Computed values

Ru(0001), with a quarter layer of O in hcp hollows (2×2), surface Ru atom (bonded to 9 Ru, and to Cl of the adsorbate; 1.2 Å below the adsorbate-free surface's top heavy atom) beside intact adsorbed GeCl4, coverage 0.99 per nm² by PBEsol ΔSCF on r²SCAN+rVV10 geometries (remark: its lab check passed, but had no case like this; at best metastable, as a reacted form is lower) → Ru 3d5/2 binding energy (referenced to the Fermi level, calibrated to one measured line) 279.66 eV, ruthenium 3d5/2 core-electron binding energy shift (ΔCEBE) from the same level in the substrate -0.33 eV
bare Co(0001), Ru atom (bonded to 7 C, and to Co of the surface) of intact adsorbed tricarbonyl(1,3-cyclohexadiene)ruthenium, coverage 1.19 per nm² by r²SCAN ΔSCF on r²SCAN+rVV10 geometries (remark: its lab check passed, but had no case like this; its calibration, in a metal, may not carry over; less sure for a transition metal in a compound) → Ru 3d5/2 binding energy (referenced to the Fermi level, calibrated to one measured line) 280.49 eV